DFT results

| Compound | System | Functional | Remark | Infrared intensity (per cell, field normal to the surface) [km/mol] |
|---|---|---|---|---|
| (101)-oriented alpha-cristobalite SiO₂ with 4.9 Q3 Si-OH surface sites per nm² | band of the O-H stretch of hydrogen-bonded OH2 bonded to Mg (one mode per cell) at the reacting site before the step Mg-O-H* + Hf(NMe2)4 → Mg-O-Hf(NMe2)3* + HNMe2 (earlier: MgCp2 binds at O-H and loses Cp as CpH, then H2O replaces the grafted group's Cp with OH, releasing CpH), cell area 1.6 nm² | GGA-PBEsol | not checked against measurements; other bonds also changed, which the equation doesn't show | 290 |